First-principles data

crystal & case & theory & remark & result \\
\hline
freestanding (101)-oriented monoclinic ZrO2 (P21/c) thin film with a thickness of 3 cation layers & no adsorbates & LDA on r²SCAN+rVV10 geometries & not checked against measurements; it may have no barrier to the lower form; only metastable & specific surface energy (mean of both faces) 2.10 J/m²; relative energy with the bulk monoclinic (P21/c) phase set to zero 1810.6 meV per cation; unsigned vacuum potential jump ΔV_vac between opposite faces 0.01 eV \\
a free-standing (100) film of 8 cation layers cut from anatase (I41/amd) TiO2 & in-plane lattice relaxed, with areas as cut, bare & r²SCAN on r²SCAN+rVV10 geometries & not checked against measurements & specific surface energy (mean of both faces) 0.78 J/m²; unsigned vacuum potential jump ΔV_vac between opposite faces 0.00 eV \\